First-principles data

## bixbyite In2O3 in No. 206, Li-for-In substitution (LiIn), charge -1, spin 1/2, on the In site with 6 O at a mean 2.19 Å, about C1 symmetry, nucleus: In with 6 O at 2.09 to 2.28 Å, 2.28 Å from the atom with the most spin
r²SCAN on HSE06 geometries results
remark: this charge is never the stable one
¹¹⁵In nuclear quadrupole coupling constant: 166 MHz
atomic spin population (Voronoi partitioning): -0.005 electrons

## InGaZnO4 in No. 10, vacancy-Al pair (VGa–AlGa), Ga and Zn ordered in rows, charge -2, spin 1/2, about Cs symmetry, nucleus: In with 6 O at 2.15 to 2.23 Å, 4.4 Å from the atom with the most spin, mean of 2 alike
hybrid DFT (HSE06) results
¹¹⁵In nuclear quadrupole coupling constant: 159 MHz
asymmetry parameter η: 0.73
atomic spin population (Voronoi partitioning): 0.000 electrons